Computed values

crystal	system	functional	remark	Ea for desorption of the gaseous product (Arrhenius, 250 °C) [eV]	lg(k_des/s⁻¹) for gaseous product desorption, T = 250 °C
amorphous SiO2 with 4.1×10¹⁴ OH/cm²	reaction O-H* + Hf(NMe2)4 → O-Hf(NMe2)3* + HNMe2 (Hf(NMe2)4 = tetrakis(dimethylamido)hafnium) at a full inhibitor layer of 2,2,6,6-tetramethyl-3,5-heptanedione (enol) (bound by Hthd + OH* → C11H19O2* + H2O; 1.4 per nm²), less one molecule per cell,, 1.45 nm² cell, gas at 10 Pa	transition-state theory on optB88-vdW//r2SCAN+rVV10	not checked against measurements; one patch of a glass that a learned potential made; other bonds change too; the slab has a lower form; with estimated vibrations	1.84	-0.9